| Compound | Space group | Functional | Calculated energy band gap [eV] |
|---|---|---|---|
| Ge3O8Ti | Immm | HSE06 hybrid DFT | 3.43 |